First-principles data

Within BEEF-vdW, the (110) facet of Ti₄RhPd (P4/mmm, no. 123) (8.6-Å-thick slab) is found to have a density of electronic states g(E) within roughly 0.2 eV on either side of the Fermi level of 1.299 states/eV per atom.

TcCl3 (R-3m) was studied in PBE0-1/3 (remark: doubtful: the cells may be in different spin or electronic states, so their differences needn't come from the stated change), where its theoretical largest energy gap near the Fermi level equals 2.394 eV and its theoretical highest occupied to lowest unoccupied eigenvalue gap equals 2.394 eV.

Within PBEsol, Hf_Sc in Sc₂MnPd₉ (P4/mmm, no. 123) (1 in every 4 substituted) is found to have a density of electronic states g(E) within roughly 0.4 eV on either side of the Fermi level of 0.730 states/eV per atom, a DOS spin polarization near EF of 8.26 %, a cell spin magnetic moment of 8.021 μ_B and a max. atomic spin moment ms of 3.819 μ_B.

Hfᵢ× in Ba₃Hf₂VO₉ (P-3m1, no. 164) (30-atom host supercell) was studied in PBEsol, where its DOS spin polarization near EF equals 60.28 %, its cell spin magnetic moment equals 3.848 μ_B and its max. atomic spin moment ms equals 1.485 μ_B.

Zn substituting for Al (next to 8 Al and 4 Ta) in Ta4Al5 (I4/mmm) (1 in 15) was studied in r2SCAN, where its a equals 8.840 angstrom, its c-axis lattice parameter equals 3.754 angstrom, its ⟨dNN⟩ (dopant site, 12-fold coordination) equals 2.828 angstrom and its volume change per atom equals -0.206 %.

Within r2SCAN, the (110) facet of Au₂AgZn (P4/mmm, no. 123) (4.2-Å-thick slab) (remark: doubtful) is found to have a WF of 4.59 eV.

Within AM05, Ag₈Al (I4/mmm, no. 139) is found to have a density of electronic states g(E) within roughly 0.4 eV on either side of the Fermi level of 0.284 states/eV per atom.

Ba2CdAs2 (Ibam) was studied in PBEsol+D3(BJ) (remark: doubtful: it includes the strain energy of another functional's geometry), where its formation energy equals -0.98 eV/atom.